The (001) surface of Nb2O5 in P4_12_12 (on: cation) was studied in r²SCAN, where its adsorption energy E_ads of NH3 on a surface metal or metalloid cation equals -1.11 eV. Within r²SCAN, Rh2ZnTe in I4/mmm is found to have a heat of formation of -0.1 eV/atom.